DFT results

TPSS predicts that CdPb4Te5 [P-6m2, #187] (remark: doubtful: it includes the strain energy of another functional's geometry) has a formation energy per atom of -0.3 eV atom⁻¹.
SevenNet-l3i5 (machine-learned potential) predicts that Sr3Sc2O5Te [P4/mmm] has a formation energy per atom of -2.9 eV atom⁻¹.
MS2 predicts that YWP3 [Cmcm] (remark: doubtful: it includes the strain energy of another functional's geometry) has a formation energy per atom of -0.3 eV atom⁻¹.
r²SCAN+D4 gives C18H4F4N4Te4 [P-1, #2] a formation energy per atom of 0.0 eV atom⁻¹.
DFT-PBEsol predicts that MgSr2GeN [P2_1/m, #11] has a formation energy per atom of -0.6 eV atom⁻¹.
r²SCAN+rVV10 predicts that Ru4ReV5 [P4/mmm, #123] has a formation energy per atom of -0.3 eV atom⁻¹.
SG4 gives AgInSc2Se4 [P2/m, #10] a formation energy per atom of -1.1 eV atom⁻¹.
DFT-r2SCAN gives Zn2Au3AgMg2Ba2 [C2, #5] a formation energy per atom of -0.5 eV atom⁻¹.
r²SCAN+rVV10 gives Ni8CoFe3 [Cmmm, #65] (remark: doubtful: it includes the strain energy of another functional's geometry) a formation energy per atom of -0.1 eV atom⁻¹.
DFT-HSE06 predicts that Sn2HgBi2 [I4/mmm] has a formation energy per atom of 0.1 eV atom⁻¹.
DFT-PBEsol gives Pt5W [Amm2, #38] a formation energy per atom of -0.2 eV atom⁻¹.
DFT-HSE06 gives AuAgNi6 [P4/mmm, #123] (FM) (remark: doubtful: the cell isn't fully relaxed) a formation energy per atom of 0.1 eV atom⁻¹.
DFT-r2SCAN predicts that ordered IrIn0.2Al0.8 [P4/mmm, #123] has a formation energy per atom of -0.9 eV atom⁻¹.
MACE-MPA-0 (machine-learned potential) gives Mg2Au2Ca3Sb4 [P-3m1, #164] a formation energy per atom of -0.8 eV atom⁻¹.
DFT-r2SCAN gives HgMnCl2 [C2/m, #12] (remark: doubtful: it includes the strain energy of another functional's geometry) a formation energy per atom of -1.2 eV atom⁻¹.
RPA@r²SCAN predicts that RbBiS2 [R3m] (remark: doubtful: it includes the strain energy of another functional's geometry) has a formation energy per atom of -1.0 eV atom⁻¹.